## O-precovered Ru(0001) (0.25 ML, hcp sites, 2×2), surface Ru atom (bonded to 9 Ru, and to N of the adsorbate; 1.2 Å below the adsorbate-free surface's top heavy atom) beside intact adsorbed NH3, adsorbate coverage of 0.99 per nm²
PBEsol ΔSCF on r2SCAN+rVV10 geometries results
binding energy of the Ru 3d5/2 photoemission line (zero at the Fermi level, calibrated using one measured line): 279.77 eV
Ru 3d5/2 binding energy shift relative to the substrate peak: -0.22 eV